First-principles data

Q: What does LAK on r2SCAN geometries give for a Zn atom (neighbours O at 1.90, 1.91 and 2.00 Å; nearest metal Zn at 3.03 Å; 2.76 Å from the defect) at an O vacancy (charge +2; the missing O was bonded to 3 In and 1 Zn; nearest metals In at 2.3 Å, In at 2.4 Å, In at 2.7 Å, Zn at 2.8 Å and Zn at 3.2 Å) in amorphous In-Zn oxide (In:Zn = 1:5) (remark: such values missed their lab check; a learned potential made the glass)?
A: The quadrupole coupling C_Q of ⁶⁷Zn is 48.9 MHz and the field-gradient asymmetry η is 0.46.

Task: estimate the LAK on r2SCAN geometries result for a Zn atom (bonded to 4 O; 3.49 Å from the defect) at interstitial H (charge -1; as H on metal; nearest metals Zn at 1.7 Å, Zn at 1.7 Å, Zn at 2.2 Å, Zn at 2.8 Å and Zn at 3.4 Å) in amorphous Ga-Zn oxide (Ga:Zn = 1:5) (remark: such values missed their lab check; a learned potential made the glass; usually not the lowest form at this charge; the sign means little, as η is near 1).
Answer: quadrupole coupling C_Q of ⁶⁷Zn 19.8 MHz